Computed values

Compound; Space group; System; Functional; Remark; Result; experiment
AgCuHgGeS4; I-4; -3% uniaxial strain along [100]; HSE06; -; "c lattice constant 11.14 angstrom; crystallographic density Dx 5.526 g/cc; mean NN distance 2.325 angstrom; shortest S–neighbor distance in the first coordination shell 2.232 angstrom; maximum distance from S to its first-shell neighbors 2.575 angstrom; average Poisson strain 1.227 %"; -
Ag2GeS2Te; Cmc2_1; at the lattice parameters of Ag2SnS2Te; r2SCAN; -; calculated energy band gap 0.66 eV; -
Sc2AuAl; P4/mmm; -; vdW-DF3-opt1; -; mean atomic volume 19.2 Å³ per atom; -
CaAuAs; P4/nmm; -; HSE06; -; N(E) within ~0.2 eV of EF 0.029 states/eV per atom; -
CaScSeS; R3m; at the lattice parameters of CaYSeS; PBEsol; -; calculated energy band gap 0.00 eV; -
GeSi5; P2/c; -; SCAN0; -; calculated energy band gap 1.84 eV; -
octafluoronaphthalene (C10F8); -; uniaxial strain ∥ [010]: +2.4%, transverse dimensions constant; r²SCAN+D3(BJ); -; "energy relative to the unstrained structure 0.343 meV/atom; σ (uniaxial, tension positive) 0.372 GPa"; -
SiC2N4; Pn-3m; +3.6% biaxial strain parallel to (111), zero out-of-plane strain; G0W0+BSE; -; Eb (lowest direct exciton) 2.069 eV; -
tetragonal CaTiO3; I4/mcm; -0.75% uniaxial strain along [110]; SOGGA11; doubtful; directionally averaged hole effective mass (harmonic mean) 1.961 m₀; -
HfZr3NbN5; Imm2; -; r2SCAN; -; N(E) within ~0.2 eV of EF 0.351 states/eV per atom; -
HfTi4N5; I4/mmm; +2.25% uniaxial strain along [110]; GFN1-xTB (tight binding); -; mean atomic volume 9.5 Å³ per atom; -
Pt2CoSi; Fmmm; -; PBEsol; -; calculated energy band gap 0.00 eV; -
BaF2; P63/mmc; -; r2SCAN; -; "directionally averaged hole effective mass (harmonic mean) 2.391 m₀; median energy of optical excitations 13.59 eV"; -
Pd3Si; Pm-3m; -; HSE06; -; ΔHf -0.53 eV per atom; Pd3Si (Pnma): formation enthalpy -0.65373 eV/atom
KScBi2O6; R3; R3 ordered phase, 38% dissimilar pairs; HSE06; -; calculated energy band gap 2.14 eV; -
AuF3; C2/m; -; rev-vdW-DF2; doubtful: it relaxed to a cell whose proportions differ from the given one's by over 8%; mean atomic volume 15.8 Å³ per atom; -